DFT results

CsKIn3 (I4/mmm, #139) by PBEsol (remark: doubtful: the cell and its end members may not have kept one structure) → mixing enthalpy with respect to I4/mmm Cs2In3 and I4/mmm K2In3 12.27 meV/atom